DFT results

VN (vanadium(III) nitride) (space group P63mc) by r2SCAN → total DOS at the Fermi energy 0.448 states/eV per atom, mean Fermi velocity ⟨vF⟩ 2.445 10⁵ m/s